Crystal & System & Theory & Remark & Result \\
\hline
aqueous hydrolysis of the Si-O bond of Si(OH)₂-O in the ring Si(OH)₂O(SiH₂O) (a cluster model of strained SiO₂), assisted by NH₃ & plus 3 explicit H2O, etchant conc. 1 M, proceeding associatively & ωB97M-V/SMD//B3LYP-D4 & this method missed its lab check; the change with temperature is unreliable & Gibbs energy barrier at 80 °C (largest rise from the reactants or any minimum reached first) 33.1 kJ/mol; log10 of the Eyring rate per bond in s⁻¹ (80 °C, 1 mol/L of etchant) 8.0 \\
the aqueous cleavage of the Ge-Si bond of Ge(SiH3)2(OH)-SiH3 (a cluster model of SiGe) by HF with H3O⁺ & 3 further explicit waters, etchant at 1 mol/L, its parts already together, direct path with no adduct & ωB97M-V/SMD//B3LYP-D4 & this method missed its lab check; the change with temperature is unreliable; ωB97M-V's barriers for Ge and SiGe are far above those from measured etch rates & Gibbs energy barrier at 80 °C (largest rise from the reactants or any minimum reached first) 172.8 kJ/mol; log10 of the Eyring rate per bond in s⁻¹ (80 °C, 1 mol/L of preassociated etchant) -12.7 \\
F⁻-induced scission of the Si-Cl bond of the halogen-etched Si model cluster Si(SiH₃)₃-Cl in water & plus 2 explicit H2O, etchant conc. 1 M, proceeding associatively & ωB97M-V/SMD//B3LYP-D4 & this method missed its lab check; the change with temperature is unreliable; rough, as its top isn't a saddle & Gibbs energy barrier at 80 °C (largest rise from the reactants or any minimum reached first) 34.2 kJ/mol; log10 of the Eyring rate per bond in s⁻¹ (80 °C, 1 mol/L of etchant) 7.8 \\
oxidation of the Ge–Si bond in the SiGe cluster model GeH₂(OH)-SiH₃ by H₂SO₅ in aqueous solution & 3 more explicit waters, c(etchant) = 1 mol/L, etchant preassembled, oxidation in multiple steps & ωB97M-V/SMD//B3LYP-D4 & this method missed its lab check; the change with temperature is unreliable; ωB97M-V's barriers for Ge and SiGe are far above those from measured etch rates & Gibbs energy barrier at 80 °C (largest rise from the reactants or any minimum reached first) 93.6 kJ/mol; log10 of the Eyring rate per bond in s⁻¹ (80 °C, 1 mol/L of preassociated etchant) -1.0; Gibbs energy barrier at 130 °C (largest rise from the reactants or any minimum reached first) 103.4 kJ/mol; log10 of the Eyring rate per bond in s⁻¹ (130 °C, 1 mol/L of preassociated etchant) -0.5 \\
Y-O bond breaking by H₂O₂(aq), without O-O scission, in Y₂O₃ modeled as an YCl₂(H₂O)-OY(OH)₂(H₂O) cluster & 1 M etchant, 3 more waters treated explicitly, bond from the metal to the incoming group forms first & ωB97M-V/SMD//B3LYP-D4 & this method missed its lab check; the change with temperature is unreliable; the metal has fewer neighbors than in many solids, so may react far more easily than its film; the metal may hold too few waters; ωB97M-V's barriers on metals are below measured ones; forms with a further bridge, which can be much lower, were left out & Gibbs energy barrier at 80 °C (largest rise from the reactants or any minimum reached first) 52.3 kJ/mol; log10 of the Eyring rate per bond in s⁻¹ (80 °C, 1 mol/L of etchant) 5.1 \\
aqueous hydrolysis of the Si-O bond of Si(OH)₂-O in the ring Si(OH)₂O(SiH₂O)₂ (a cluster model of strained SiO₂), assisted by NH₃ & plus 3 explicit H2O, etchant conc. 1 M, proceeding associatively & ωB97M-V/SMD//B3LYP-D4 & this method missed its lab check; the change with temperature is unreliable & Gibbs energy barrier at 80 °C (largest rise from the reactants or any minimum reached first) 62.2 kJ/mol; log10 of the Eyring rate per bond in s⁻¹ (80 °C, 1 mol/L of etchant) 3.7 \\
the aqueous cleavage of the Hf-O bond of Hf(OH)3-OHf(OH)3 (a cluster model of HfO2) by HF2⁻ & 4 further explicit waters, etchant at 1 mol/L, a path on which the metal first binds the new group & ωB97M-V/SMD//B3LYP-D4 & this method missed its lab check; the change with temperature is unreliable; the metal has fewer neighbors than in many solids, so may react far more easily than its film; the metal may hold too few waters; ωB97M-V's barriers on metals are below measured ones; forms with a further bridge, which can be much lower, were left out & Gibbs energy barrier at 80 °C (largest rise from the reactants or any minimum reached first) 56.9 kJ/mol; log10 of the Eyring rate per bond in s⁻¹ (80 °C, 1 mol/L of etchant) 4.5 \\
rupture of the Si-N bond of Si(NH₂)₂(OH)-N(SiH₃)₂ (cluster model of silicon nitride) in aqueous solution by the anion HO₂⁻ with its O-O bond kept & plus 3 explicit H2O, etchant conc. 1 M, proceeding associatively & ωB97M-V/SMD//B3LYP-D4 & this method missed its lab check; the change with temperature is unreliable; ωB97M-V's Si-N barriers are far below those from measured etch rates & Gibbs energy barrier at 80 °C (largest rise from the reactants or any minimum reached first) 66.4 kJ/mol; log10 of the Eyring rate per bond in s⁻¹ (80 °C, 1 mol/L of etchant) 3.0 \\
F⁻ attack on a SiF₃-OSiH₃ cluster representing SiO₂ with Si–O bond rupture in aqueous medium & no extra explicit waters, [etchant] = 1 mol/L, by an associative mechanism & ωB97M-V/SMD//B3LYP-D4 & this method missed its lab check; the change with temperature is unreliable; rough, as its top isn't a saddle; with so few waters the barrier may be far off & Gibbs energy barrier at 80 °C (largest rise from the reactants or any minimum reached first) 147.2 kJ/mol; log10 of the Eyring rate per bond in s⁻¹ (80 °C, 1 mol/L of etchant) -8.9 \\
the aqueous oxidation of the Ge-H bond of Ge(GeH3)(OH)2-H (a cluster model of germanium) by H2O2 & 3 further explicit waters, etchant at 1 mol/L, multistep oxidation & ωB97M-V/SMD//B3LYP-D4 & this method missed its lab check; the change with temperature is unreliable; ωB97M-V's barriers for Ge and SiGe are far above those from measured etch rates & Gibbs energy barrier at 80 °C (largest rise from the reactants or any minimum reached first) 156.7 kJ/mol; log10 of the Eyring rate per bond in s⁻¹ (80 °C, 1 mol/L of etchant) -10.3 \\
HF₂⁻-induced Si–Si cleavage of SiH(SiH₃)₂-SiH₃ in water (cluster model for Si) & plus 4 explicit H2O, etchant conc. 1 M, proceeding associatively & ωB97M-V/SMD//B3LYP-D4 & this method missed its lab check; the change with temperature is unreliable & Gibbs energy barrier at 80 °C (largest rise from the reactants or any minimum reached first) 130.1 kJ/mol; log10 of the Eyring rate per bond in s⁻¹ (80 °C, 1 mol/L of etchant) -6.4 \\
the aqueous cleavage of the Si-N bond of Si(NH2)2(OH)-NHSiH3 (a cluster model of silicon nitride) by F⁻ & 1 further explicit water, etchant at 1 mol/L, associative path & ωB97M-V/SMD//B3LYP-D4 & this method missed its lab check; the change with temperature is unreliable; with so few waters the barrier may be far off; ωB97M-V's Si-N barriers are far below those from measured etch rates & Gibbs energy barrier at 80 °C (largest rise from the reactants or any minimum reached first) 54.7 kJ/mol; log10 of the Eyring rate per bond in s⁻¹ (80 °C, 1 mol/L of etchant) 4.8 \\
aqueous cleavage of the Si-Sb bond of SiF3-SbH2 (a cluster model of antimony-doped silicon) by water & model with 3 extra explicit waters, reacting associatively in pure water & ωB97M-V/SMD//B3LYP-D4 & this method missed its lab check; the change with temperature is unreliable & Gibbs energy barrier at 80 °C (largest rise from the reactants or any minimum reached first) 65.7 kJ/mol; log10 of the Eyring rate per bond in s⁻¹ (80 °C, in pure water) 3.2; Gibbs energy barrier at 160 °C (largest rise from the reactants or any minimum reached first) 77.4 kJ/mol; log10 of the Eyring rate per bond in s⁻¹ (160 °C, in pure water) 3.6 \\
attack of HF₂⁻, accompanied by NH₄⁺, that cleaves the Ge–Si bond of GeH(SiH₃)(OH)-SiH₃ (a molecular model of SiGe) in water & 3 extra explicit H2O, [preassociated etchant] = 1 M, direct route, no adduct & ωB97M-V/SMD//B3LYP-D4 & this method missed its lab check; the change with temperature is unreliable; ωB97M-V's barriers for Ge and SiGe are far above those from measured etch rates & Gibbs energy barrier at 80 °C (largest rise from the reactants or any minimum reached first) 153.2 kJ/mol; log10 of the Eyring rate per bond in s⁻¹ (80 °C, 1 mol/L of preassociated etchant) -9.8 \\
the aqueous cleavage of the Ge-O bond of Ge(OH)3-OGe(OH)3 (a cluster model of GeO2) by water & 4 further explicit waters, in pure water, associative path & ωB97M-V/SMD//B3LYP-D4 & this method missed its lab check; the change with temperature is unreliable & Gibbs energy barrier at 80 °C (largest rise from the reactants or any minimum reached first) 65.4 kJ/mol; log10 of the Eyring rate per bond in s⁻¹ (80 °C, in pure water) 3.2; Gibbs energy barrier at 160 °C (largest rise from the reactants or any minimum reached first) 85.4 kJ/mol; log10 of the Eyring rate per bond in s⁻¹ (160 °C, in pure water) 2.7 \\
the aqueous cleavage of the Si-O bond of SiF3-OSi(OH)3 (a cluster model of SiO2) by HF2⁻ & 4 further explicit waters, etchant at 1 mol/L, associative path & ωB97M-V/SMD//B3LYP-D4 & this method missed its lab check; the change with temperature is unreliable & Gibbs energy barrier at 80 °C (largest rise from the reactants or any minimum reached first) 22.3 kJ/mol; log10 of the Eyring rate per bond in s⁻¹ (80 °C, 1 mol/L of etchant) 9.6 \\
Hf–N bond breaking by OH⁻(aq) in the HfF₃-NHHf(OH)₃ cluster model of an oxidized Hf nitride surface & 3 additional explicit water molecules, 1 M etchant, hydrolysis & ωB97M-V/SMD//B3LYP-D4 & this method missed its lab check; the change with temperature is unreliable; the metal has fewer neighbors than in many solids, so may react far more easily than its film; the metal may hold too few waters; ωB97M-V's barriers on metals are below measured ones; forms with a further bridge, which can be much lower, were left out & Gibbs energy barrier at 80 °C (largest rise from the reactants or any minimum reached first) 86.3 kJ/mol; log10 of the Eyring rate per bond in s⁻¹ (80 °C, 1 mol/L of etchant) 0.1 \\
reaction of SiF₃-OH with H₃PO₄ in water that breaks the Si-O bond & plus 3 explicit H2O, etchant conc. 1 M, proceeding associatively & ωB97M-V/SMD//B3LYP-D4 & this method missed its lab check; the change with temperature is unreliable; rough, as its top isn't a saddle & Gibbs energy barrier at 80 °C (largest rise from the reactants or any minimum reached first) 52.8 kJ/mol; log10 of the Eyring rate per bond in s⁻¹ (80 °C, 1 mol/L of etchant) 5.1; Gibbs energy barrier at 160 °C (largest rise from the reactants or any minimum reached first) 68.5 kJ/mol; log10 of the Eyring rate per bond in s⁻¹ (160 °C, 1 mol/L of etchant) 4.7 \\
water attack on the Si-O bond of Si(OH)₃-OH, assisted by H₂SO₄, in aqueous solution & associative mechanism, 3 additional explicit waters, preformed etchant complex at 1 mol/L & ωB97M-V/SMD//B3LYP-D4 & this method missed its lab check; the change with temperature is unreliable & Gibbs energy barrier at 80 °C (largest rise from the reactants or any minimum reached first) 71.4 kJ/mol; log10 of the Eyring rate per bond in s⁻¹ (80 °C, 1 mol/L of preassociated etchant) 2.3; Gibbs energy barrier at 160 °C (largest rise from the reactants or any minimum reached first) 87.3 kJ/mol; log10 of the Eyring rate per bond in s⁻¹ (160 °C, 1 mol/L of preassociated etchant) 2.4 \\
oxidation of the Ge-H bond of GeH₃-H by H₂O₂ in aqueous NH₃ & extra explicit H2O: 3, etchant: 1 M and preassociated, oxidation: single-step & ωB97M-V/SMD//B3LYP-D4 & this method missed its lab check; the change with temperature is unreliable; B3LYP-D4 and ωB97M-V disagree, so the saddle may be misplaced; probably too high, as this functional overestimates saddles with a long O-O bond; ωB97M-V's barriers for Ge and SiGe are far above those from measured etch rates & Gibbs energy barrier at 80 °C (largest rise from the reactants or any minimum reached first) 172.0 kJ/mol; log10 of the Eyring rate per bond in s⁻¹ (80 °C, 1 mol/L of preassociated etchant) -12.6 \\
Si-Br bond cleavage in Si(SiH₃)₃-Br (cluster model of halogen-etched Si) by aqueous OH⁻ & adduct-free direct pathway, 1 M etchant, 2 added explicit waters & ωB97M-V/SMD//B3LYP-D4 & this method missed its lab check; the change with temperature is unreliable; rough, as its top isn't a saddle & Gibbs energy barrier at 80 °C (largest rise from the reactants or any minimum reached first) 41.8 kJ/mol; log10 of the Eyring rate per bond in s⁻¹ (80 °C, 1 mol/L of etchant) 6.7 \\
Sc–O bond-breaking reaction between HF₂⁻ and Sc(OH)₂(H₂O)-OSi(OH)₃ (scandium silicate in the cluster approximation) under aqueous conditions & 1 M etchant, 3 more waters treated explicitly, bond from the metal to the incoming group forms first & ωB97M-V/SMD//B3LYP-D4 & this method missed its lab check; the change with temperature is unreliable; the metal has fewer neighbors than in many solids, so may react far more easily than its film; the metal may hold too few waters; ωB97M-V's barriers on metals are below measured ones; forms with a further bridge, which can be much lower, were left out & Gibbs energy barrier at 80 °C (largest rise from the reactants or any minimum reached first) 47.3 kJ/mol; log10 of the Eyring rate per bond in s⁻¹ (80 °C, 1 mol/L of etchant) 5.9 \\
oxidation of the Ga–P bond in the GaP cluster model Ga(OH)₂(H₂O)-PH₂ by H₂O₂ in aqueous solution & 2 extra explicit H2O, [etchant] = 1 M, multistep oxidation pathway & ωB97M-V/SMD//B3LYP-D4 & this method missed its lab check; the change with temperature is unreliable; probably too high, as this functional overestimates saddles with a long O-O bond; the metal has fewer neighbors than in many solids, so may react far more easily than its film; the metal may hold too few waters; ωB97M-V's barriers on metals are below measured ones & Gibbs energy barrier at 80 °C (largest rise from the reactants or any minimum reached first) 101.9 kJ/mol; log10 of the Eyring rate per bond in s⁻¹ (80 °C, 1 mol/L of etchant) -2.2 \\
the aqueous cleavage of the Si-O bond of Si(CH2CH2CF3)(OH)2-OSiH3 (a cluster model of a low-k film or a silane's monolayer) by HF & 3 further explicit waters, etchant at 1 mol/L, associative path & ωB97M-V/SMD//B3LYP-D4 & this method missed its lab check; the change with temperature is unreliable & Gibbs energy barrier at 80 °C (largest rise from the reactants or any minimum reached first) 73.0 kJ/mol; log10 of the Eyring rate per bond in s⁻¹ (80 °C, 1 mol/L of etchant) 2.1 \\